Formula & Case & Theory & Remark & E_des(product) [eV] \\
\hline
trimethylsilyl-passivated SiO2 (101) surface (α-cristobalite model) with 2.4 ≡Si-O-SiMe3 and 2.4 OH per nm² & etch step (*O)Si(CH3)3 + HF(g) → (*O)SiF(CH3)2 + CH4(g) (HF replacing CH3), 1.63 nm^2 surface supercell & RPBE//r2SCAN+rVV10 & not checked against measurements; a better way to the gas may need less & -0.12 \\